rev-vdW-DF2 run on atomic F on the Si-terminated hexagonal MoSi2(10-11) surface, F coverage 1.4 atoms/nm², lowest-energy site finished: frozen-host frequency of the lowest-lying of the three vibrational modes of the fluorine atom = 103 1/cm, median of the three fluorine vibration frequencies in the rigid-lattice approximation = 161 1/cm, F vib. freq. (fixed host, max. of 3 modes) = 584 1/cm
rev-vdW-DF2 run on the transition state for diffusion of F into the Si-terminated PtSi(011) surface, axes b < a < c, 1.3 F atoms/nm², between its most stable site on the surface and that up to 2.37 Å deep (remark: the saddle leads to a state with a displaced host atom) finished: F local-mode frequency, lower of two normal to the migration path, host frozen = 271 1/cm, larger of the two fluorine normal-mode frequencies transverse to the reaction path with the host immobilized = 418 1/cm
rev-vdW-DF2 run on transition state for F penetration into the Pd(111) surface, fluorine at 1.7 atoms/nm², between the lowest-energy surface site and the lowest-energy site 2.15–4.3 Å deep (remark: the saddle leads to a state with a displaced host atom) finished: F local-mode frequency, lower of two normal to the migration path, host frozen = 284 1/cm, larger of the two fluorine normal-mode frequencies transverse to the reaction path with the host immobilized = 398 1/cm
rev-vdW-DF2 run on atomic F adsorbate on the Ti5Si3 (0001) facet terminated by both Si and Ti, least strongly bound atom of the F adlayer (10.4 nm⁻², 5 per cell), lowest-energy site, other adatoms remaining on the surface (remark: metastable, as a structure with one of the layer's atoms under the surface lies lower) finished: frozen-host frequency of the lowest-lying of the three vibrational modes of the fluorine atom = 155 1/cm, median of the three fluorine vibration frequencies in the rigid-lattice approximation = 240 1/cm, F vib. freq. (fixed host, max. of 3 modes) = 526 1/cm
rev-vdW-DF2 run on F at a subsurface interstitial site of the Ni/Si-terminated NiSi(010) surface, in the b < a < c setting, the most weakly bound of 3 F adatoms per cell (5.2 nm⁻²), in its most stable site up to 2.15 Å beneath the surface, the others remaining adsorbed (remark: a host atom moved far off its site; metastable, as a structure with a displaced host atom lies lower) finished: frozen-host frequency of the lowest-lying of the three vibrational modes of the fluorine atom = 155 1/cm, median of the three fluorine vibration frequencies in the rigid-lattice approximation = 177 1/cm, F vib. freq. (fixed host, max. of 3 modes) = 528 1/cm